Computed values

- bare Cu(110), ordered monolayer of the carboxylic acid C19H38O2 (R-COOH → RCOO* + ½ H2, R = octadecyl), 5.58 molecules per nm², 1 per cell: BEEF-vdW on rev-vdW-DF2 geometries (remark: not checked against measurements; a thicker slab binds a little more weakly) average reaction energy per adsorbate (uncoated surface and gas as reference, negative = favourable) -1.81 eV
- tetragonal (P42/nmc) ZrO2 with N on 3.12% of the anion sites and F on 3.12% of the anion sites, stress-free, Zr32O60N2F2 cell: r²SCAN (remark: the same calculation in r2SCAN+rVV10 missed its lab check) relative energy (polar Pca2_1 phase = 0) 36.1 meV per formula unit
- the gas-phase dissociative electron attachment e⁻ + AsMe2(NEt2) → AsMe(NEt2) + CH3⁻: PBE0-D3(BJ)//ωB97X-D3(BJ) (remark: not checked against measurements) minimum energy thermochemically required for the reaction at 0 K 2.58 eV
- amorphous 5:1:6 indium-gallium-zinc oxide, Zn atom (bonded to 4 O at 1.89 to 2.04 Å), quenched sample no. 7, free of defects: r²SCAN with semicore states (remark: such values missed their lab check; a learned potential made the glass) ⁶⁷Zn NQCC (C_Q) 20.7 MHz
- NiF2(110), reaction NiH2* → Ni vacancy + NiH2(g) at a top Ni atom (originally bonded to 5 F), 1.20 nm² cell: r²SCAN+rVV10 (remark: not checked against measurements; another spin state is close in energy) desorption energy of the etching product 5.10 eV
- reaction cyclo[CH2CH2CHCHCH]* → CpH* + H* on Al/Cu-terminated θ-CuAl2(101): RPBE//rev-vdW-DF2 (remark: not checked against measurements) reaction energy at infinite separation of the adsorbed species 0.53 eV
- amorphous 4:1:1 indium-gallium-zinc oxide, In atom (neighbours O at 2.10, 2.13, 2.14 and 2.18 Å; H at 1.92 Å; nearest metal In at 3.16 Å; 1.92 Å from the defect) at an O vacancy holding one H (charge +1; as H on metal; the missing O was bonded to 3 In and 1 Zn; nearest metals In at 2.2 Å, In at 2.3 Å, Zn at 2.5 Å, In at 2.6 Å and Ga at 3.3 Å): r²SCAN (remark: not checked against measurements; a learned potential made the glass; without the cell's charged background, about 0.2 eV higher per unit of positive charge; with the core hole its sign may differ) initial-state In 1s binding energy relative to the average for indium in the defect-free film 0.47 eV, initial-state In 1s core-level binding energy shift relative to the same atom in the defect-free structure 0.22 eV
- amorphous indium gallium oxide with an atomic In:Ga ratio of 2:1, In atom (bonded to 6 O; 3.15 Å from the defect) at an O vacancy holding one H (charge -1; as H on metal; the missing O was bonded to 2 In and 1 Ga; nearest metals Ga at 1.5 Å, In at 2.0 Å, In at 2.6 Å, In at 3.2 Å and Ga at 3.2 Å): r²SCAN (remark: not checked against measurements; a learned potential made the glass; it may ionize in a larger cell; metals trap two of the electrons, and in HSE06 such forms are almost never as stable as charge +1; without the cell's charged background, about 0.2 eV higher per unit of positive charge; with the core hole its sign may differ) initial-state In 1s binding energy relative to the average for indium in the defect-free film 0.35 eV, initial-state In 1s core-level binding energy shift relative to the same atom in the defect-free structure -0.09 eV
- titanium (Ti) (P6₃/mmc), freestanding 1.86-nm-thick (0001)-oriented thin film, 8-atomic-layer film with current flowing along [11-20] at 300 K: RPBE on rescaled r²SCAN geometries (remark: not checked against measurements; functionals differ widely on its moments) ballistic electrical conductance per unit width with a rigid -0.2 eV shift of the Fermi level 14.6 G₀/nm, ballistic electrical conductance per unit width with a rigid -0.1 eV shift of the Fermi level 13.2 G₀/nm, ballistic electrical conductance per unit width with a rigid +0.1 eV shift of the Fermi level 18.8 G₀/nm, ballistic electrical conductance per unit width with a rigid +0.2 eV shift of the Fermi level 24.5 G₀/nm
- Ta_Ru substitutional defect in amorphous Ru₅₀Ti₅₀, mean of the per-site values: PBEsol on r²SCAN geometries (remark: the same calculation in r2SCAN missed its lab check; a learned potential made the glass; only 2 sites gave a value; sites were chosen for an easy hop of the host's atom) activation energy offset from ruthenium self-diffusion by vacancy hopping (migration energy difference minus vacancy binding energy) 0.21 eV
- shorted metal-ferroelectric-metal structure of Pca2_1 Hf₀.₅Zr₀.₅O₂(001) with Mo(110) as top and bottom electrodes, 8 cation planes, ordered alloy film, bcc Mo strained in-plane to the film, monodomain with abrupt interfaces, P from cubic fluorite, top electrode's first atomic layer swapped entirely for Ti, down-polarized (away from the top interface): r²SCAN+rVV10 (remark: not checked against measurements) ΔΦB,n,top relative to the unmodified interface -0.51 eV
- sphalerite zinc telluride, complex formed by interstitial hydrogen and a substitutional phosphorus impurity at the tellurium site, charge 0, C3v symmetry, local vibrational mode: the 6th highest of 7 found about its light atoms, mostly of atoms other than the defect's H and P, 2-fold degenerate, in a phonon gap: r²SCAN (remark: the defect has a further local mode, which wasn't calculated) kinetic energy fraction of the mode localised on the largest contributor of the 3 Zn neighbours at 2.35 Å from the defect P 0.18, mode KE fraction on one Zn at 2.35 Å from defect P (2nd highest of 3 values) 0.18, kinetic energy fraction of the mode localised on the 3rd largest contributor of the 3 Zn neighbours at 2.35 Å from the defect P 0.17, fraction of the mode's kinetic energy on a nearby Te atom (largest contribution among 4 such atoms) 0.04, squared amplitude of the normalised mass-weighted eigenvector on a nearby Te atom (2nd largest value among 4 such atoms) 0.04, fractional contribution of a nearby tellurium atom to the kinetic energy of the mode (3rd highest of 4 such contributions) 0.04
- single H₂ molecule on a pristine free-standing 1H-WSe₂ monolayer: RPBE-D3(0) on r²SCAN+rVV10 geometries (remark: r2SCAN+rVV10 missed its lab check on the few such cases measured) adsorption energy E_ads in the physisorbed state (negative when bound) -0.083 eV
- Mo(110), with half a layer of O in threefold hollows (2×1), one impact of a neutral 50 eV Ar atom, incident at 75° from the normal, on a line that passes 1.74 Å from O 1.1 Å above the top and 1.92 Å from O 1.1 Å above the top, slab at 0 K, depths below the host's highest atom, negative above it: r²SCAN molecular dynamics (remark: one trajectory, not a mean) slab kinetic energy at 0.8 fs 0.00 eV, slab kinetic energy at 5 fs 0.00 eV, slab kinetic energy at 9.2 fs 0.00 eV, slab kinetic energy at 13.4 fs 0.01 eV, slab kinetic energy at 17.6 fs 0.01 eV, slab kinetic energy at 21.8 fs 0.02 eV
- the reaction CNH2* → NH2* + C* on Pt(111): RPBE//rev-vdW-DF2 (remark: not checked against measurements) reaction energy at infinite separation of the adsorbed species 1.07 eV
- hafnium oxide (HfO₂) (Pca2₁), complex formed by a substitutional yttrium impurity at the hafnium site and a substitutional tantalum impurity at the hafnium site, most favourable atomic arrangement for each defect charge: r²SCAN (remark: the supercell may bias an open shell's anisotropy; not checked against measurements) dE_f/dε_∥ ((001) biaxial strain, tension positive, charge state +1, EF = E_VBM) -64 meV/%, dE_f/dε (uniaxial stress ∥ [100], tensile ε > 0, q = +1, EF = E_VBM) -4 meV/%